We ran LAK on HfZr5C3N3 (Cm) and found that its density of states within about 0.4 eV of the Fermi level is 0.266 states/eV per atom.

We ran PBEsol on TiAg (Fd-3m) (remark: doubtful: the cell isn't fully relaxed) and found that its net moment is 0.00 μB/atom.